crystal; symmetry; system; theory; density of states within about 0.4 eV of the Fermi level [states/eV per atom]
orthorhombic La3YSb4; Cmmm, orthorhombic; Sc_Y center, 1 in every 4 substituted; hybrid DFT (HSE06); 0.094